DFT results

When gaseous AlF3⁺ (doublet, cation of: aluminium trifluoride) is calculated with ωB97X-D3(BJ), the minimum Al–F distance between central atom and ligand is 1.593 Å, the largest Al–F separation between centre and ligand is 1.707 Å, the smallest fluorine–aluminum–fluorine angle is 73 degrees and the widest F–Al–F angle is 144 degrees. When gaseous [AlF3]2 is calculated with PBE0-D3(BJ), the minimum Al-F distance from the central atom to a ligand is 1.627 Å, the longest Al-F bond length, centre to ligand is 1.799 Å, the IAO net atomic charge on the central aluminum atom is 1.73 e, the QTAIM charge on the central Al is 2.59 e and the intramolecular distance between the two central atoms is 2.738 Å. We ran ωB97X-D3(BJ) on gaseous AlF3(PMe3)⁺ (doublet, in loosely held pieces, cation of: trifluoro(trimethylphosphine)aluminium) and found that its Al-F distance (min.) is 1.620 Å and its Al–P interatomic distance is 3.625 Å.